Computed values

With MACE-MPA-0 (machine-learned potential), we obtain for the (10-10) surface of Nb2C in P-3m1 (13.5 Å film) a surface energy of 2.72 J/m2.

With r²SCAN, we obtain for trigonal GaAlNAs (11-20) in P3m1, #156 (film thickness 10.6 Å) a surface energy of -0.17 J/m2.

With rigid-ion Morse (force field), we obtain for trigonal MgZn5O6 (10-10) in P31m, #157 (film thickness 4.9 Å) a surface energy of 1.28 J/m2.

Calculations on monoclinic BaNCSCl (010) in P21/m, #11 (film thickness 4.6 Å) with GGA-PBE yield a surface energy of 0.15 J/m2.